Computed values

Ag2ZnIn (space group Pmmn) by r²SCAN+rVV10 -> total magnetic moment per atom 0.00 Bohr magnetons per atom
LaAg3SnO5 (space group P-1) by r²SCAN+rVV10 -> total magnetic moment per atom 0.00 Bohr magnetons per atom
BaO (space group I4/m) by r²SCAN -> total magnetic moment per atom 0.00 Bohr magnetons per atom
CaTiO3 (space group R-3) by B3LYP -> total magnetic moment per atom 0.00 Bohr magnetons per atom
Fe5N (space group Pmma) by r²SCAN -> total magnetic moment per atom 2.24 Bohr magnetons per atom
NiTeSe5 (space group P1) by r²SCAN+rVV10 -> total magnetic moment per atom 0.01 Bohr magnetons per atom
Sc3TiMnP5 (space group P63/mmc) by r²SCAN+rVV10 (remark: the magnetic order is undecided) -> total magnetic moment per atom 0.00 Bohr magnetons per atom
Sc2WCoOs4B2 (space group P2/m) by r²SCAN -> total magnetic moment per atom 0.00 Bohr magnetons per atom
Sr2Fe3PoO6 (space group Fmm2) by r²SCAN -> total magnetic moment per atom 0.00 Bohr magnetons per atom
CsTaS3 (space group Cmc21) by r²SCAN+rVV10 -> total magnetic moment per atom 0.00 Bohr magnetons per atom
Y2RuO5 (space group C2/m) by r²SCAN (remark: the magnetic order is undecided) -> total magnetic moment per atom 0.00 Bohr magnetons per atom
CoP2 (space group Pnnm) by r²SCAN+rVV10 -> total magnetic moment per atom 0.00 Bohr magnetons per atom
ScB3S6 (space group P63/m) by r²SCAN+rVV10 -> total magnetic moment per atom 0.00 Bohr magnetons per atom
Hf(CO3)2 (space group Pa-3) by r²SCAN -> total magnetic moment per atom 0.00 Bohr magnetons per atom
Hf3MoAs6 (space group Pm) by r²SCAN+rVV10 -> total magnetic moment per atom 0.00 Bohr magnetons per atom
Cu2SiO4 (space group P4/nmm) by r²SCAN+U -> total magnetic moment per atom 0.00 Bohr magnetons per atom